Computed values

Formula & Space group & Theory & Remark & Calculated onset–gap separation (E$_{onset}$ − E$_{gap}$) [eV] & Direct absorption onset at α = 10 μm⁻¹ [eV] & Direct optical absorption coefficient α at λ = 589 nm [per μm] & Ideal solar cell efficiency for a 0.5 μm thick absorber with direct absorption only [%] \\
\hline
Sr$_{2}$La$_{2}$CuMnO$_{8}$ & C2/m & r²SCAN+U shifted to the HSE06 gap & - & 0.05 & 1.93 & 13 & 29.4 \\
ZrWO$_{4}$ & I4$_{1}$/amd & r²SCAN+U shifted to the HSE06 gap & - & 0.54 & 4.67 & 0.00 & 3.3 \\
MnInBr$_{2}$F & P4/mmm & r²SCAN+U+rVV10 shifted to the HSE06 gap & - & 0.46 & 3.52 & 0.65 & 13.6 \\
Ba5Co5O13F & Cc & r²SCAN+U shifted to the HSE06 gap & - & 0.30 & 2.88 & 0.077 & 14.9 \\
Na$_{3}$Er$_{3}$TeS$_{8}$ & R$\bar{3}$m & r²SCAN shifted to the HSE06 gap & 4f levels left out & 0.24 & 2.75 & 0.00 & 8.5 \\
BiCuMgS$_{3}$ & P2$_{1}$/m & r²SCAN shifted to the HSE06 gap & - & 0.15 & 2.36 & 6.3 & 28.8 \\
C$_{10}$H$_{10}$FeN$_{4}$O$_{10}$ & P$\bar{1}$ & r²SCAN+rVV10 shifted to the HSE06 gap & - & 0.05 & 5.55 & 0.00 & 3.1 \\
PbYCuTe$_{3}$ & Cmcm & r²SCAN+rVV10 shifted to the HSE06 gap & - & 0.67 & 2.25 & 5.2 & 15.7 \\
Sr$_{2}$TaVO$_{6}$ & P2$_{1}$/c & r²SCAN+U shifted to the HSE06 gap & - & 0.58 & 2.94 & 0.00 & 3.5 \\
Rb$_{2}$Ce$_{2}$ZrSe$_{6}$ & C2/m & r²SCAN+rVV10 shifted to the HSE06 gap & - & 0.31 & 4.63 & 0.00 & 4.6 \\
In$_{2}$SiSeS$_{2}$ & P$\bar{1}$ & r²SCAN+rVV10 shifted to the HSE06 gap & - & 0.33 & 2.34 & 4.7 & 17.7 \\
CaLaNpO6 & P-31c & r²SCAN shifted to the HSE06 gap+SOC & - & 0.06 & 4.22 & 0.00 & 6.7 \\
Mn2Nb3VO12 & Pc & r²SCAN+U shifted to the HSE06 gap & - & 0.19 & 2.57 & 0.00 & 15.8 \\
TlNi(BO$_{3}$)$_{2}$ & R$\bar{3}$ & r²SCAN+U shifted to the HSE06 gap & - & 0.10 & 2.01 & 13 & 24.9 \\
Hg$_{2}$ZrS$_{2}$ & P$\bar{3}$m1 & r²SCAN+rVV10 shifted to the HSE06 gap & - & 0.14 & 1.50 & 9.3 & 7.2 \\
CuIn$_{5}$S$_{8}$ & C2 & r²SCAN shifted to the HSE06 gap & - & 0.08 & 2.87 & 3.2 & 29.1 \\